V3Ru2 (space group P4/mmm); r2SCAN; lattice constant a: 2.977 Å; lattice constant c: 15.01 Å; density: 8.863 g/cm³; mean distance to the nearest neighbour: 2.565 Å; shortest distance from V to its first shell of neighbours: 2.548 Å; longest distance from V to its first shell of neighbours: 3.033 Å
VNi3Se4 (space group P-42m); PBEsol+DMFT; computed band gap: 0.00 eV